Computed values

monoclinic B4 Pd1 Pt5 (space group C2) | BLYP (remark: doubtful: it includes the strain energy of another functional's geometry) | formation energy -0.1 eV per atom
(0 0 1)-oriented cubic Ge1 Hf1 surface (space group Fm-3m), slab thickness = 10.7 Å | r²SCAN | density of states within about 0.2 eV of the Fermi level 0.217 states/eV per atom
(0 0 1)-oriented orthorhombic In1 Ti2 surface (space group Cmcm), slab thickness = 12.0 Å | r²SCAN | mean distance to the nearest neighbour 2.821 Å | distance between the film's outermost nuclei 9.908 Å | shortest distance between two atoms 2.779 Å
Co2 Hf2 Ir1, (100)-cut slab, approximately 10 Å thick, indexed in the ordered unit cell, with Ni on the outermost Co sites | HSEsol | density of states within about 0.2 eV of the Fermi level 0.450 states/eV per atom